Q: What does r2SCAN give for a substitutional sulfur impurity at the oxygen site (SO) in bixbyite Dy2O3?
A: The distance from the S atom to its nearest neighbour, Dy (charge -1) is 2.49 Å and the displacement of the S atom from the lattice site (charge -1) is 0.40 Å.